Task: estimate the harmonic transition-state theory on optB88-vdW//rev-vdW-DF2 result for the Langmuir–Hinshelwood step TaI* + H* → Ta* + HI* on Al-terminated Al3Ta(110) (remark: the same calculation in rev-vdW-DF2 missed its lab check on barriers).
Answer: log₁₀(k_−1/s⁻¹), reverse step, per site with θ = 1 for each reacting adsorbate, T = 300 °C 12.7

Task: estimate the harmonic transition-state theory on r²SCAN+rVV10//rev-vdW-DF2 result for the reaction H2* → 2 H* on Ru(0001) precovered with 1.9 dmpd per nm² (1.59 nm² cell, dmpd: 2,4-dimethylpentadienyl) (remark: the same calculation in rev-vdW-DF2 missed its lab check on clean surfaces' barriers).
Answer: log₁₀(k_−1/s⁻¹), reverse step, per site with θ = 1 for each reacting adsorbate, T = 300 °C 6.8 and log10 of the probability of reaction per impinging gas molecule at 300 °C, provided the layer does not block it 0.0

Q: What does harmonic transition-state theory on RPBE//rev-vdW-DF2 give for the reaction Rh(cod)(Cp)* → Rh(cyclo[CCHCHCHCH])(cod)* + H* on Rh(111) (cod: 1,5-cyclooctadiene)?
A: The log₁₀(k_−1/s⁻¹), reverse step, per site with θ = 1 for each reacting adsorbate, T = 300 °C is -1.5 and the log₁₀ of the surface reaction probability per collision from the gas phase at 300 °C is -11.4.

Q: What does harmonic transition-state theory on r²SCAN+rVV10//rev-vdW-DF2 give for the reaction C2H2* → 2 CH* on Si-terminated tetragonal MoSi2(112) precovered with 7.3 Si per nm² (1.24 nm² cell) (remark: the same calculation in rev-vdW-DF2 missed its lab check on clean surfaces' barriers; the barrier may be too high, as the path starts above the reactants' lowest state; the surface itself rearranges; counts from the reactant's rearranged layer; the top may be too high, as its layer is in a higher form than the reactant's; the search may have missed a lower arrangement of the layer)?
A: The log₁₀(k_−1/s⁻¹), reverse step, per site with θ = 1 for each reacting adsorbate, T = 300 °C is -1.9 and the log₁₀ of the surface reaction probability per collision from the gas phase at 300 °C is 0.0.